Computed values

Compound  Space group  Case  Functional  Remark  Result
In₄NP₃  P4̄3m  -  PET-OMAD-S (machine-learned potential)  -  shear modulus (VRH average) 35.75 GPa; polycrystalline Young's modulus (Hill) 92.81 GPa; alloy formation enthalpy from the F4̄3m parent compounds InP and InN 84.55 meV/atom; Voigt-Reuss-Hill Poisson ratio ν_VRH 0.298; empirically estimated Vickers hardness 5.399 GPa; longitudinal wave speed c_L in a polycrystal 4.888 km s⁻¹
As₂Ga₃P  I4̄m2  (100) slab, t_film = 4.0 Å  r2SCAN meta-GGA  -  avg. NN distance r_NN 2.338 Å; film thickness t from the outermost nuclear positions 3.484 Å; min. internuclear distance 2.271 Å
SeSnTeZn  R3m  -  DFT-LDA  -  enthalpy of formation -0.37 eV/atom
CaMoO4  I41/a  (001) surface, 13.8 Å film  DFT (PBE)  doubtful: it includes the strain energy of another functional's geometry  surface energy γ 0.39 J m⁻²